| formula | symmetry | case | method | A_iso(¹³C) [MHz] | ¹³C anisotropic hyperfine parameter b (A∥ = a + 2b) [MHz] | spin-up minus spin-down electron count in the atom's Voronoi cell [electrons] |
|---|---|---|---|---|---|---|
| cubic diamond (carbon) | - | Cl_C, charge -1, spin 1, about C2v symmetry, nucleus: C with 4 C at 1.53 to 1.56 Å, 2.56 Å from the atom with the most spin, mean of 4 alike | PBEsol on HSE06 geometries | 9.27 | 0.63 | 0.012 |
| 4H-SiC | P63mc | interstitial B, 4H polytype, charge +2, spin 1/2, about C3v symmetry, nucleus: C with 1 B at 1.67 Å and 4 Si at 1.94 to 2.02 Å, 1.67 Å from the atom with the most spin, mean of 3 alike | PBEsol on HSE06 geometries | 3.05 | 4.41 | 0.050 |